At the r2SCAN+U+rVV10 level, Cs₂MnI₄ (P2₁/m, monoclinic) shows a net magnetization of 0.00 μB per atom. At the r2SCAN level, Sc5InGa6 (Immm) shows a net magnetization of 0.00 μB per atom. According to r2SCAN, La₆Co₂Al (Immm, orthorhombic) has a net magnetization of 0.00 μB per atom. At the r2SCAN+U level, CrP₄O₁₁ (P1̄, triclinic) shows a net magnetization of 0.25 μB per atom. According to r2SCAN, NaNiPu₂S₄ (Cmcm, orthorhombic) has a net magnetization of 1.12 μB per atom. At the r2SCAN level, Ta2VRh5 (Pbam) shows a net magnetization of 0.00 μB per atom. At the r2SCAN level, CaIrCu (Imma, orthorhombic) shows a net magnetization of 0.10 μB per atom. At the r2SCAN+U level, RbPuCl₆ (P3̄1c, trigonal) shows a net magnetization of 0.00 μB per atom.